Calculated properties

According to EAM (force field), elemental sodium (Im-3m) (started as I-43d) has a total energy with respect to the body-centered cubic phase of 0.00 meV atom⁻¹.
According to PET-MAD-S 1.6 (machine-learned potential), face-centered cubic elemental barium has a total energy with respect to the body-centered cubic phase of 26.05 meV atom⁻¹.
According to PET-OMat-S (machine-learned potential), Li (Fm-3m) has a total energy with respect to the body-centered cubic phase of -1.23 meV atom⁻¹.
According to WC, face-centered cubic elemental potassium (remark: doubtful: it includes the strain energy of another functional's geometry) has a total energy with respect to the body-centered cubic phase of 1.91 meV atom⁻¹.